Within GAM, MoCo3Si4 (R3) (+3% biaxial strain in the (10-10) plane) is found to have a theoretical energy gap of 0.00 eV.